When Te replacing O at the I1 fault, (0001) plane, in zinc oxide (ZnO) in P63mc (net charge 0 e) is calculated with DFT (r2SCAN), the Bader charge of Te at the site nearest the fault plane is -0.65 e, the nearest-neighbour distance of Te at the site closest to the fault plane is 2.471 Å, the Bader charge of Te far from the fault is -0.66 e, the Te nearest-neighbour distance far from the fault plane is 2.472 Å and the defect relaxation volume away from the fault, in the bulk-like region is 21.0 Å³.

We ran scalar-relativistic ωB97M-V on a free pair of neutral boron and chromium atoms (CM-frame energies, classical scattering off the repulsive wall of the lowest electronic state found) (remark: not checked against measurements) and found that its momentum transfer cross-section σmt at a collision energy of 100 eV is 1.78 Å², its momentum transfer cross-section σmt at a collision energy of 300 eV is 1.00 Å², its momentum transfer cross-section σmt at a collision energy of 1000 eV is 0.426 Å² and its momentum transfer cross-section σmt at a collision energy of 3000 eV is 0.169 Å².

We ran unimolecular rate theory on ωB97M-V//PBE0-D3(BJ) on gaseous SiI2 (10 Pa in 100 Pa of N2) (remark: this method missed its lab check on main-group rates) and found that its log₁₀ k_uni,tot (s⁻¹), upper bound for one-step decomposition at T = 100 °C is -26.9, its log₁₀ k_uni,tot (s⁻¹), upper bound for one-step decomposition at T = 200 °C is -19.2, its log₁₀ k_uni,tot (s⁻¹), upper bound for one-step decomposition at T = 300 °C is -14.3 and its log₁₀ k_uni,tot (s⁻¹), upper bound for one-step decomposition at T = 400 °C is -10.9.

When 2,2,6,6-tetramethyl-3,5-heptanedione (enol) adsorbed on TiN(111), with a full layer of O in the places of the next N (adsorbed without dissociation, 0.68/nm²) is calculated with r2SCAN+rVV10 (remark: an idealized termination; a bond of the surface opens), the net atoms-in-molecules (Bader) charge on the adsorbate is 0.17 e and the work function change upon adsorption is -2.04 eV.

We ran r2SCAN + Landauer transport on S substituting for Si at the Σ9 (221)[1-10] symmetric tilt grain boundary in fluorite CoSi2 (GB solute coverage = 2.36 atoms nm⁻²) (remark: this method missed its lab check on pure metals' clean boundaries; may not be converged) and found that its excess specific resistance relative to the clean boundary is -0.12 fΩ m², its AR is 1.86 fΩ m², its 1 − T̄ (T̄ = mean electron transmission probability) is 60.1 % and its Landauer conductance per unit cross-sectional area is 0.3237 ×10¹⁵ S/m².

When the surface reaction Al(CH3)2ClF* → Al(CH3)2Cl* + F* on the Al-terminated γ-TiAl(110) surface is calculated with optB88-vdW//rev-vdW-DF2 (remark: this method puts whole depositions too far uphill), the ΔrE for separately adsorbed species is 0.52 eV.

We ran hybrid DFT (HSE06) on a pair made of an O vacancy defect and interstitial H in hafnon (HfSiO4) (charge -2, spin 1/2, about C1 symmetry, nucleus: Hf with 1 H at 1.86 Å and 6 O at 2.20 to 2.64 Å, with the most spin) (remark: hardly checked against measurements for such a metal; the orbital term is left out, and may be large; the isotropic part lacks core polarization) and found that its ¹⁷⁷Hf HFC principal value Aii (lowest in magnitude) is -24.7 MHz, its ¹⁷⁷Hf HFC principal value Aii (second largest in magnitude) is -39.7 MHz and its ¹⁷⁷Hf principal hyperfine coupling constant (largest in magnitude) is -60.0 MHz.

We ran r2SCAN+rVV10 on aniline adsorbed on amorphous SiO2 with 2.1 OSiMe3 and 2.1 OH per nm² (adsorbed without dissociation, 0.69/nm²) (remark: not checked against measurements; distant slab atoms move, so it may depend on the cell's size; one small patch, and a learned potential made the glass; the surface is metastable, as it has a lower form) and found that its adsorption energy E_ads (negative = exothermic) is -0.82 eV.